rhombohedral Ag$_{3}$Zn in R$\bar{3}$m, #166 by PET-OMat-S (machine-learned potential) → compression modulus 87 GPa
monoclinic NaAgCuF$_{4}$ in Pc, #7 by SevenNet-l3i5 (machine-learned potential) → compression modulus 42 GPa
cubic boron monoarsenide in F$\bar{4}$3m, #216 by GFN1-xTB (tight binding) → compression modulus 158 GPa [observed: bulk modulus 148 GPa (cubic)]
hexagonal WMoTe$_{4}$ in P$\bar{6}$m2, #187 by rev-vdW-DF2 → compression modulus 40 GPa